DFT results

* W2Be (I4/mcm), dilute-limit Cu incorporation: r2SCAN Cu solution enthalpy 1.18 eV, heat of solution of copper at its solubility limit 1.18 eV, Cu impurity relaxation volume Ω_rel 4.0 Å3, change in heat of solution ΔH_sol on going from the elemental reference to saturation 0.00 eV
* BaPb3Co5Mn3F24 (01-1) surface (P1): r2SCAN surface energy 0.55 J/m^2
* GeSbO3(AsO4) (P21): r2SCAN+rVV10 mean atomic volume 14.2 Å³/atom
* YCu2ScTe2Se2 (R3m): HSE06 theoretical smallest valence-to-conduction band separation at the same k-point 1.84 eV, theoretical Eg (with SOC) 0.97 eV, ρ_calc 5.51 g/cm^3, energy above the convex hull of competing phases 28 meV atom⁻¹
* LaY5NiCuGe4 (010) surface (P2/c): RPBE (remark: on (010), next to Cu, La and Y) DFT-RPBE N2 dissociation barrier starting from the gas-phase molecule 0.02 eV, DFT-RPBE N2 dissociation barrier relative to the adsorbed molecule 1.35 eV, DFT-RPBE transition state energy for dissociative chemisorption of N2 0.02 eV
* In2Ge2O7 (P21/c): r2SCAN+rVV10 ρ_calc 5.78 g/cm^3, energy above the convex hull of competing phases 38 meV atom⁻¹, cohesion energy 4.91 eV/atom
* La3Ni4Br (R-3m): r2SCAN mean atomic volume 22.6 Å³/atom
* NaSc7Hf2N10 (R3m): LDA magnetization M 0.00 μB/atom